First-principles data

Compound & System & Theory & Remark & Result \\
\hline
gaseous B(O)H & name: hydridooxoboron & binary-encounter-Bethe (BEB) theory on Hartree-Fock orbitals with an ωB97M-V threshold & this method missed its lab check & peak total electron-impact ionisation cross-section 3.33 Å² \\
OH-terminated β-Ga$_2$O$_3$(010) with 5.8 terminal OH/nm² plus 5.8 bridging OH/nm² & reaction OH* + MeOH → OMe* + H2O (surface group's replacement), slab model with a 1.37 nm² lateral cell & transition-state theory on RPBE//r²SCAN+rVV10 & not checked against measurements; the barrier may be largely the molecule's release from another site & log10 of the gas-surface reaction rate in s⁻¹ per free site at a reactant gas pressure of 1 Torr and 100 °C -6.3; log10 of the gas-surface reaction rate in s⁻¹ per free site at a reactant gas pressure of 1 Torr and 200 °C -4.8; log10 of the gas-surface reaction rate in s⁻¹ per free site at a reactant gas pressure of 1 Torr and 300 °C -3.8; log10 of the gas-surface reaction rate in s⁻¹ per free site at a reactant gas pressure of 1 Torr and 400 °C -3.0 \\
rutile (titania) & fluorine-fluorine pair (F$_\text{O}$–F$_\text{O}$), charge 0, spin 1, about C2 symmetry, nucleus: Ti with 6 O at 2.00 to 2.03 Å, with the most spin, mean of 2 alike & DD-PBE0 on HSE06 geometries & hardly checked against measurements for such a metal; the orbital term is left out, and may be large & axial component of the ⁴⁷Ti hyperfine tensor, (A∥ − a$_{iso}$)/2 5.18 MHz \\
Hf$_{0.25}$Zr$_{0.75}$O$_2$ in the tetragonal P42/nmc phase with 3.12% titanium substitution on the cation sublattice & unstressed, disorder represented by a single Zr$_{24}$Hf$_7$TiO$_{64}$ quasirandom cell & PBEsol & the same calculation in r2SCAN+rVV10 missed its lab check & mean static relative permittivity at constant strain 55.2; lowest principal static dielectric constant at constant strain 19.7; intermediate principal static κ at fixed strain 72.7; highest principal static relative permittivity at constant strain 73.4 \\
amorphous ternary oxide containing indium and gallium in a mole ratio of 1 to 5 & 15 O atoms (those within 4 Å of the defect) at an O vacancy (charge +2; the missing O was bonded to 3 Ga; nearest metals Ga at 1.9 Å, Ga at 2.2 Å, Ga at 2.8 Å, Ga at 3.0 Å and Ga at 3.3 Å) & r2SCAN & not checked against measurements; a learned potential made the glass; includes a lasting rearrangement of the glass; without the cell's charged background, about 0.2 eV higher per unit of positive charge & average initial-state O 1s core-level binding energy shift relative to the same atoms in the defect-free structure -0.23 eV \\
NiO (100) surface, no adsorbates & ligand transfer O* + SF4 → O-SF3* + F*, which hands F to a top Ni atom (originally bonded to 5 O), periodic surface cell, 1.38 nm² in area & transition-state theory on ωB97M-V//r²SCAN+rVV10 & not checked against measurements; a lower path may exist & log10 of the rate of passing over the activation barrier in s⁻¹ per available site, gas reactant at 1 Torr, 150 °C 3.2; log10 of the rate of passing over the activation barrier in s⁻¹ per available site, gas reactant at 1 Torr, 250 °C 2.7; log10 of the rate of passing over the activation barrier in s⁻¹ per available site, gas reactant at 1 Torr, 350 °C 2.4; log10(k/s⁻¹) from the adsorbed state at 150 °C 5.4; log10(k/s⁻¹) from the adsorbed state at 250 °C 6.8; log10(k/s⁻¹) from the adsorbed state at 350 °C 7.8 \\
amorphous ternary oxide containing indium and zinc in a mole ratio of 2 to 1 & In atom (bonded to 6 O; 3.68 Å from the defect) at an O vacancy with one H 3.8 Å away (charge -1; as H on metal; the missing O was bonded to 3 In and 1 Zn; the metals nearest to the vacant site are Zn at 1.8 Å, In at 1.8 Å, In at 2.2 Å, Zn at 2.9 Å and In at 3.2 Å) & HSE06 on r²SCAN geometries & such values missed their lab check, which had only other elements; a learned potential made the glass; it may ionize in a larger cell; metals trap two of the electrons, and in HSE06 such forms are almost never as stable as charge +1 & ¹¹⁵In NMR quadrupolar coupling parameter C_Q 224 MHz \\
gas-phase reaction W(CH$_3$)$_6$ + N$_2$H$_4$ → W(NH$_2$NH)(CH$_3$)$_5$ + CH$_4$ & - & PBE0-D3(BJ)//ωB97X-D3(BJ) & the same calculation in ωB97M-V missed its lab check on activation energies & enthalpic barrier at 298 K from infinitely separated reactants along the singlet reaction path 52.7 kJ mol⁻¹ \\